TASK predicts that V_O plus 2 N replacing 2 neighboring O, near the a-HfO2/a-SiO2 heterointerface (distance from interface 1 into the amorphous HfO2: 1.2 Å) (remark: one site in one model; involves a charge at which two N have bonded as N2 or its anion; the defect moves or rebonds away from this site; a nearby site is lower; a lower state of another sort isn't counted; an unsure charge correction; the same calculation in HSE06 missed its lab check) has a thermodynamic transition level ε(+5/0) relative to the valence band maximum of amorphous HfO2 of 1.87 eV.